DFT results

HfO2 (space group Pca21), Ti on Hf's site, charge -1, spin 1/2, about C1 symmetry, nucleus: O with 3 Hf at 2.09 to 2.20 Å and 1 Ti at 2.18 Å, 2.18 Å from the atom with the most spin / HSE06 (remark: the electron may be partly the host's own) / ¹⁷O A-tensor eigenvalue of smallest magnitude: -2.26 MHz / ¹⁷O principal hyperfine coupling constant (middle by magnitude): 3.41 MHz / oxygen-17 hyperfine interaction tensor eigenvalue farthest from zero: 4.30 MHz / core-polarization contribution to the ¹⁷O isotropic hyperfine coupling constant: 0.29 MHz
HfZrO4 (space group Pc), F on O's site next to La on Zr's site, polar orthorhombic phase, Hf and Zr in alternate (001) planes, charge +1, spin 1/2, on the O site with 2 Hf and 1 Zr at a mean 2.11 Å, about C1 symmetry, nucleus: O with 2 Zr at 2.03 to 2.18 Å and 1 Hf at 2.14 Å, 4.55 Å from the atom with the most spin / HSE06 (remark: a lower, rearranged state exists) / ¹⁷O A-tensor eigenvalue of smallest magnitude: 0.54 MHz / ¹⁷O principal hyperfine coupling constant (middle by magnitude): 0.62 MHz / oxygen-17 hyperfine interaction tensor eigenvalue farthest from zero: -8.33 MHz / core-polarization contribution to the ¹⁷O isotropic hyperfine coupling constant: 2.40 MHz